[r²SCAN] zinc-blende AlP in F-43m, interstitial K: distance from the K atom to its nearest neighbour, Al (charge +1) = 2.60 Å